{"compound": "Ni3AgInBi", "space_group": "P3m1", "method": "PET-OMat-S (machine-learned potential)", "formation enthalpy [eV/atom]": 0.1}
{"compound": "TiCoNiSi6", "space_group": "P3m1, trigonal", "system": "ε_[1-100] = +2%, uniaxial", "method": "PBEsol", "calculated E_g [eV]": 0.0}
{"compound": "InAl3As4", "space_group": "P2/m", "system": "at 5 GPa", "method": "r2SCAN", "density of states within about 0.2 eV of the Fermi energy [states/eV per atom]": 0.203}
{"compound": "GeSi3O8", "space_group": "C2/m", "system": "-1% uniaxial strain along [001]", "method": "PBE", "hole effective mass m_h* harmonically averaged over directions [m_0]": 1.270}
{"compound": "Y2ScGaAlN5", "space_group": "Cm, monoclinic", "system": "under uniaxial strain of +1.5% in the [100] direction, other dimensions fixed", "method": "PBEsol", "calculated min. direct gap [eV]": 1.292}
{"compound": "TaNb3P4", "space_group": "Imm2, orthorhombic", "method": "r2SCAN", "calculated E_g [eV]": 0.0}
{"compound": "C", "system": "two-dimensional (2D) nanosheet, under an in-plane biaxial strain of +1%", "method": "MACE-MPA-0 (machine-learned potential)", "strain energy [meV/atom]": 5.326, "average in-plane stress σ_2D (+ tensile, − compressive) [N/m]": 3.238}
{"compound": "Mn2PI", "space_group": "P-6m2, hexagonal", "method": "PBE", "remark": "not the ground state", "net magnetic moment μ [μB/atom]": 1.9}